Compound	Symmetry	System	Theory	Result	experiment
BrN3Pb	Pnma, No. 62	-	r²SCAN	ρ_calc 5.73 g/cm³; signed distance to the hull of all other phases (positive above) 303 meV per atom; atomisation energy per atom 3.73 eV atom⁻¹	-
Ba2PtZnP2	P-6m2	-	r²SCAN	magnetic moment 0.06 μB per atom	-
B2BaO6Pb	R-3, No. 148	-	r²SCAN	E_form -2.32 eV atom⁻¹	-
strontium beryllium nitride (SrBe2N2)	I4/mcm, No. 140	temperature: 300	r²SCAN	four-phonon (4ph) share of scattering among the phonons responsible for heat transport at 300 K from the Peierls–Boltzmann equation in r2SCAN 7 %; Λ at κ_cum/κL = 0.5 (r2SCAN phonon BTE, 300 K) 14.9 nm	-
aluminogermanate sodalite Al3Ge3ILi4O12	-	-	r²SCAN	ε∞ 2.66; lowest optical phonon frequency ω_opt(Γ) 54 cm-1; highest Γ-point phonon frequency including LO–TO splitting 919 cm-1; average frequency of the IR-active modes 176 cm-1	-
intermetallic La2Th	R-3m, No. 166	-	r²SCAN	E_form 0.01 eV atom⁻¹	-
Cl2CsCu2I	P21/m, No. 11	-	HSE06	calculated direct band gap 3.59 eV	-
NaHoIn6	P4/mmm	-	r²SCAN	average volume per atom 24.6 Å³/atom	-
rubidium lead tin bromide (Rb2PbSnBr6)	Fm-3m, No. 225	-	r²SCAN+rVV10	E_form -1.32 eV atom⁻¹	-
F3H4NSn	Cm, No. 8	-	DD-RSH-CAM with spin-orbit coupling	calculated energy gap 6.74 eV	-
NbI2Cl3	P-1	-	HSE06	calculated energy gap 2.00 eV	-
NaPt2Bi3	R3m	-	r²SCAN	E_form -0.28 eV atom⁻¹	-
LiTeCl2	R-3m	-	r²SCAN+D4	magnetic moment 0.00 μB per atom	-
WSe2	C2/m	-	rev-vdW-DF2	E_form -0.46 eV atom⁻¹	WSe2 (P63/mmc): formation enthalpy -190.2 kJ/mol (298.15 K, third-law evaluation of vapour pressures at 1173-1423 K, uncertainty 10 kJ/mol, Knudsen effusion)
Hg3STe2	Imm2, No. 44	-	r²SCAN+rVV10	ρ_calc 7.82 g/cm³; signed distance to the hull of all other phases (positive above) 29 meV per atom; atomisation energy per atom 1.88 eV atom⁻¹; density of states at the Fermi level 0.01 per eV per atom	-
AuCa2ISi	R3m, No. 160	-	r²SCAN	E_form -1.11 eV atom⁻¹	-
F8Hg3O2Sb2	P-1, No. 2	-	HSE06	calculated direct band gap 1.85 eV	-
enargite-type Cu3PSe4	-	-	r²SCAN+rVV10	calculated Kane energy parameter of the lowest vertical band-to-band transition 1.36 eV	-
thallium tin selenide (Tl2Sn2Se3)	R-3m, No. 166	-	PBE	average volume per atom 31.0 Å³/atom	-
LiPdIn2	Fm-3m	-	r²SCAN, from the optical spectrum	plasma frequency ωp of the free electrons 7.05 eV	-
ruthenium rhodium arsenide (RuRhAs2)	P21/m, No. 11	-	r²SCAN with the coupling to phonons	Sommerfeld constant γ from r2SCAN 2.94 mJ/(mol K²)	-
intermetallic Mg2AgIn	Fm-3m, No. 225	-	r²SCAN, for the best-conducting or the mean polarisation	energy of the lowest-lying plasmon mode for the most conducting or the mean polarization 11.15 eV	-
MgB2O4	C2/c	gap: HSE06, wavelength: 157, thickness: 500	r²SCAN	calculated Kane energy parameter of the lowest vertical band-to-band transition 1.22 eV	-
lanthanum aluminum oxide (La3AlO)	Pm-3m, No. 221	-	isotropic Eliashberg theory in PBEsol	isotropic Eliashberg Tc 0.0 K	-
calcium zinc titanium oxide (CaZnTi2O6)	P42mc, No. 105	-	HSE06	calculated direct band gap 3.62 eV	-
gallium tin bromide (Ga2SnBr4)	C2/m, No. 12	-	DD-RSH-CAM with spin-orbit coupling	offset of the lowest direct gap above the band gap calculated with DD-RSH-CAM 0.21 eV	-
ordered LiI0.5Br0.5	R-3m, No. 166	-	r²SCAN	ε∞ 3.57	-
Ba2Bi4GeS10	P42/mbc, No. 135	-	r²SCAN	ε∞ 7.43	-
cerium gold silicide (CeAu4Si12)	Im-3, No. 204	-	r²SCAN	maximum atomic magnetic moment μ_max 1.00 Bohr magnetons; modulus of the electron spin polarization P(EF) 0.0 %	-
Ge2I2Se	R-3m, No. 166	-	r²SCAN+D4	average volume per atom 30.0 Å³/atom	-
yttrium carbide (YC4)	Cmcm, No. 63	-	PBEsol with the coupling to phonons	electronic specific heat coefficient γ 2.71 mJ/(mol K²)	-
Zr6RuAs2	P-62m	-	a learned potential, Reuss's bound at 300 K, on a structure that the potential relaxed and DFT didn't	MLIP-predicted bulk modulus (Reuss average) at 300 K 130.6 GPa	-